Simulation summary

| compound | system | functional | remark | result |
|---|---|---|---|---|
| wurtzite AlN with Mg on 16.7% of the cation sites and Zr on 16.7% of the cation sites | (0001) film at -1% biaxial strain, one quasi-random Al32Mg8Zr8N48 cell, uniform polarization reversal through the layered hexagonal structure | HSE06 on r2SCAN+rVV10 geometries | - | computed band gap (at the transition state) 1.69 eV |
| interstitial H near the interface of amorphous HfO2 on amorphous SiO2 | 4.0 Å into the amorphous HfO2 from interface 1, bonded to 1 O at charge +2, bonded to 3 Hf at charge -1 | DFT-r2SCAN | one site in one model; its depth differs with its charge; the same calculation in HSE06 missed its lab check | transition level above valence band of amorphous HfO2 (+1/-1) 3.10 eV |
| amorphous GaZnO_x (Ga/Zn = 1/2) | O atom (neighbours Ga at 1.82 Å (which has 4 O), Zn at 1.93 Å (4 O), Zn at 1.95 Å (4 O); 3.23 Å from the defect) at an O vacancy holding one H (charge -1; as H on metal; the missing O was bonded to 1 Ga and 2 Zn; nearest metals Zn at 1.4 Å, Ga at 1.6 Å, Zn at 2.3 Å, Zn at 3.2 Å and Zn at 3.3 Å) | r2SCAN ΔSCF | not checked against measurements; a learned potential made the glass; metals trap two of the electrons, and in HSE06 such forms are almost never as stable as charge +1; without the cell's charged background, about 0.2 eV higher per unit of positive charge | core-level O 1s binding-energy shift (relative to its element's mean in the defect-free film) -0.16 eV |
| bare Al(111) | C atom (in C3NiO3; bonded to O and Ni; one of 3 alike) of the adsorbed product of the step Ni(CO)4 → Ni(CO)3* + CO*, coverage 0.91 per nm² | PBEsol ΔSCF on r2SCAN+rVV10 geometries | not checked against measurements; the product may have lower forms | core-level C 1s binding-energy shift (relative to C bonded to O and Ni in gaseous Ni(CO)4, after adding the adsorbate-free surface's work function) -3.41 eV |
| Al replacing Si near the interface of Si₃N₄ on the polar Al₀.₂₅Ga₀.₇₅N surfaces | 2.6 Å into amorphous Si₃N₄ from interface 1 (metal-polar Al₀.₂₅Ga₀.₇₅N(0001)/Si₃N₄), site bonded to 4 N | DFT-HSE06 | one site in one model; involves a charge at which the stack's own anions bond to each other; the defect moves or rebonds away from this site; not converged with the cell's size; this method missed its lab check | transition level above valence band of amorphous Si3N4 (+1/-1) 0.52 eV; transition level below conduction band of amorphous Si3N4 (+1/-1) 3.92 eV |
| amorphous 2:1:3 indium-gallium-zinc oxide | O atom (bonded to 2 Ga and 2 Zn at 1.81 to 2.20 Å), pristine, quenched model 4 | HSE06 on r2SCAN geometries | such values missed their lab check; a learned potential made the glass | quadrupole coupling C_Q of ¹⁷O 3.86 MHz |
| Si(100)-(2×1):F with F–Si–Si–F dimers | Al atom (bonded to O and 2 C, and to F of the surface) of intact adsorbed AlMe2(OiPr), adsorbed at a surface density of 0.85 × 10¹⁴ per cm² | HSE06 ΔSCF on r2SCAN+rVV10 geometries | not checked against measurements; at best metastable, as a reacted form is lower | core-level Al 2p3/2 binding-energy shift (relative to Al bonded to O and 2 C in gaseous AlMe2(OiPr)) 0.90 eV |
| Na-Al co-doped h-BN-like ZnO (8.33% Na, 8.33% Al of cation sites), constrained to be planar | 0 GPa, Zn₄₀Na₄Al₄O₄₈ quasirandom supercell, single configuration | DFT (LDA) | not checked against measurements | lattice constant a 3.397 Å; lattice constant c 4.347 Å |